Simulation summary

ZrMnFeP2 (space group I-4m2) / r2SCAN meta-GGA / magnetic moment: 0.00 μB/atom
LaNiSi3 (space group #65) / r2SCAN meta-GGA / quadrupole coupling size (Ni): 15.4 MHz / highest NQR line (Ni): 7.81 MHz
MnNbMoO6 (space group #102) / r2SCAN+U / elastic constant (C11): 238 GPa / elastic constant (C12): 145 GPa / elastic constant (C13): 134 GPa / elastic constant (C33): 298 GPa / elastic constant (C44): 65.2 GPa / elastic constant (C66): 171 GPa
WCr3 (space group #225) / r2SCAN meta-GGA / mean Bader basin volume (W): 18.6 Å³ / mean Bader basin volume (Cr): 11.6 Å³